Within transition-state theory on RPBE//r2SCAN+rVV10, the etch step (*Ge)SiCl3 + Cl(g) → *Ge• + SiCl4(g) (Cl• breaking the last Si-Ge back bond, from the Si side; once the site has reacted with 2 Cl2; Ge in place of three of the site's Si neighbours) on Si(100)-(2×1), with one Cl on each dimer atom (1.18 nm² cell) (remark: r2SCAN+rVV10 missed its lab check on barriers; a lower path may exist; includes the strain of a crowded layer; semilocal DFT tends to lower or remove radicals' barriers) is found to have a log10 of the rate constant (s⁻¹) from the adsorbed state at 25 °C of 5.3 and a log10 of the rate constant (s⁻¹) from the adsorbed state at 250 °C of 8.5.